Calculated properties

r2SCAN run on Ca2CoFe2N3 (space group No. 15) finished: calculated density = 4.47 g/cm3, E_compound − E_competing phases = 29 meV per atom, cohesive energy = 4.71 eV per atom
r2SCAN+rVV10 run on CuZrSbO5 (space group No. 9) finished: calculated density = 6.09 g/cm3, E_compound − E_competing phases = 111 meV per atom, cohesive energy = 5.51 eV per atom
r2SCAN run on MnPdPt (space group I4/mmm) finished: calculated density = 13.27 g/cm3, E_compound − E_competing phases = 10 meV per atom, cohesive energy = 4.86 eV per atom, DOS at EF = 0.55 per eV per atom
r2SCAN+U run on MnFe2IrO6 (space group No. 2) finished: calculated density = 7.07 g/cm3, E_compound − E_competing phases = 65 meV per atom
r2SCAN run on WGaSi (space group No. 153) finished: calculated density = 10.96 g/cm3, E_compound − E_competing phases = 92 meV per atom, cohesive energy = 5.26 eV per atom, DOS at EF = 0.44 per eV per atom
LDA run on Y12Fe5Pb (space group No. 71) finished: calculated density = 6.30 g/cm3, E_compound − E_competing phases = 2 meV per atom, DOS at EF = 1.13 per eV per atom
r2SCAN+rVV10 run on Cr(NH3)4O(OH)·2H2O (space group No. 8) finished: calculated density = 1.59 g/cm3, E_compound − E_competing phases = 49 meV per atom, cohesive energy = 3.58 eV per atom
r2SCAN+U run on IrV2O5 (space group No. 123) finished: calculated density = 7.06 g/cm3, E_compound − E_competing phases = 310 meV per atom, DOS at EF = 0.13 per eV per atom
r2SCAN+rVV10 run on ScNiAs (space group No. 62) finished: calculated density = 6.59 g/cm3, E_compound − E_competing phases = -37 meV per atom, cohesive energy = 5.17 eV per atom, DOS at EF = 0.05 per eV per atom
r2SCAN+U run on Nb2VO5 (space group Cc) finished: calculated density = 5.79 g/cm3, E_compound − E_competing phases = 55 meV per atom
r2SCAN+rVV10 run on LuGa3O6 (space group No. 15) finished: calculated density = 7.06 g/cm3, E_compound − E_competing phases = 37 meV per atom, cohesive energy = 5.66 eV per atom
r2SCAN run on ZnAlGeN3 (space group No. 33) finished: calculated density = 5.19 g/cm3, E_compound − E_competing phases = 4 meV per atom, cohesive energy = 4.65 eV per atom
r2SCAN run on Y2Ge3N4 (space group No. 28) finished: calculated density = 5.56 g/cm3, E_compound − E_competing phases = 168 meV per atom, cohesive energy = 5.10 eV per atom
r2SCAN run on Mn3FeIrPd3 (space group No. 99) finished: calculated density = 10.64 g/cm3, E_compound − E_competing phases = 215 meV per atom, cohesive energy = 4.47 eV per atom, DOS at EF = 0.59 per eV per atom
r2SCAN run on FeNi4SiTe2 (space group No. 160) finished: calculated density = 7.00 g/cm3, E_compound − E_competing phases = 56 meV per atom, cohesive energy = 4.32 eV per atom, DOS at EF = 0.48 per eV per atom
r2SCAN run on Cs15V(PO4)4Se4 (space group No. 82) finished: calculated density = 4.31 g/cm3, cohesive energy = 4.18 eV per atom